Simulation summary

We ran RPBE + Boltzmann transport on CaNiIn4 [Cmcm] (remark: the same calculation in r2SCAN missed its lab check) and found that its ρph along the a axis at 295 K is 12.7 μΩ-cm, its electrical resistivity due to phonon scattering at 295 K, current along b is 22.5 μΩ-cm, its phonon-limited electrical resistivity along c at 295 K is 18.2 μΩ-cm and its direction-averaged phonon-limited resistivity at 295 K is 16.8 μΩ-cm.